InAlO2 (R-3m, #166)
functional: DFT (r2SCAN)
formation enthalpy: -2.39 eV/atom

Li2O2 (Pnnm), element: Li
functional: harmonic phonons in HSE06 (as a correction to r²SCAN's)
HSE06 rms displacement of Li along one axis at 0 K: 0.0825 Å
HSE06 rms displacement of Li along one axis at 298 K: 0.114 Å

Cu3Ti3O8 (C2/m)
functional: r²SCAN+U
calculated density: 3.45 g/cm^3

K5AlO4 (Pbca, #61)
functional: DFT (r2SCAN)
rigidity modulus: 14 GPa
tensile modulus: 38 GPa

W6O15N (Pm, #6), wavelength: 555, thickness: 200
functional: r²SCAN, for the best-conducting or the mean polarisation
energy ħω_pl of the lowest plasma resonance (highest-conductivity or mean polarisation): 2.23 eV

Ra2ZrSi2O8 (P4bm, #100)
functional: hybrid DFT (HSE06)
calculated band gap E_g: 5.92 eV

BeSiO3 (R-3c, #167)
functional: DFT (r2SCAN)
clamped-ion permittivity ε_∞ computed with the r2SCAN functional: 3.30

Ca3LaInO4 (I4mm, #107)
functional: DFT (r2SCAN)
hyperbolic bandwidth: 0.10 eV
C*: 18
perceptual lightness L*: 61
a* (redness/greenness): 1
CIELAB b*: 18
plasma energy (minimum over polarisation directions): 0.08 eV

LiGe3As3 (C2/m, #12), temperature: 300
functional: r²SCAN+rVV10
c-axis lattice thermal conductivity at 300 K from the Boltzmann transport equation with r2SCAN: 3.75 W/m·K

NaCu3Hf2O6 (P63/mcm)
functional: r²SCAN+U
rigidity modulus: 37 GPa
tensile modulus: 99 GPa

BiAsO3 (P213, #198)
functional: a calculation of effective masses (r²SCAN on HSE06's structure, without spin-orbit coupling)
electron density-of-states effective mass: 4.80 m_0
m*_DOS,h: 14.60 m_0
mean hole effective mass m_h*: 6.84 m_0
closest approach in energy of the next band to the lowest conduction band in the vicinity of the CBM: 0.00 eV
effective electron mass m_n* in the direction of lowest mass: 2.04 m_0
largest principal value of the conduction-band effective mass tensor: 2.04 m_0

BiRhTe (P213, #198)
functional: DFT (r2SCAN)
formation enthalpy: -0.42 eV/atom

CdZnO2 (Pmc21)
functional: a switching path (energies and Berry phases in r²SCAN)
intrinsic coercive field: 9.8 MV/cm

MgGaAlO4 (Imma, #74)
functional: DFT (r2SCAN)
rigidity modulus: 115 GPa
tensile modulus: 291 GPa

indium(II) sulfide (Pnnm, #58), temperature: 600, bands: hse06, carriers: electrons, doping: 19
functional: strained cells' stresses (r²SCAN)
longitudinal elastic constant supplied to AMSET: 53 GPa

MgGa2As2Te2S2 (R-3m, #166)
functional: r²SCAN with spin-orbit coupling
band gap calculated with r2SCAN including spin-orbit coupling: 0.00 eV

HgGa2SiP4(102) surface (I-42m, #121)
functional: DFT (r2SCAN)
γ_surf: 0.81 J/m²

Ba2AuAs (Fm-3m, #225), temperature: 300
functional: r²SCAN+rVV10
c-axis lattice thermal conductivity at 300 K from the Boltzmann transport equation with r2SCAN: 1.01 W/m·K

MoOs3Si4 (R3, #146)
functional: DFT (r2SCAN)
K_0: 238 GPa

Ga8As7N (F-43m)
functional: r²SCAN, with independent particles
365 nm k value of the film: 1.28
365 nm refractive index (RI) of the film: 3.91

MoGe (Pnma, #62)
functional: DFT (r2SCAN)
net spin moment: 0.00 Bohr magnetons per atom

BaYb3O4 (R-3m)
functional: DFT (r2SCAN)
cell volume per atom: 15.2 Å³ per atom

Li2Mn2N3 (C2/m)
functional: DFT (r2SCAN)
maximum local magnetic moment: 2.04 μ_B
magnetic polarization J: 0.00 T
magnitude of the spin polarisation P at the Fermi energy: 0.00 %
FM stabilisation energy against the most favourable competing order: -210 meV per magnetic atom

sodium metaniobate (R3c, #161)
functional: r²SCAN+rVV10
rigidity modulus: 56 GPa
tensile modulus: 147 GPa